| Crystal | Space group | Case | Functional | Volume [A^3/atom] |
|---|---|---|---|---|
| Ru2GeSi | P21 | at 3 GPa | PET-OMAD-S (machine-learned potential) | 13 |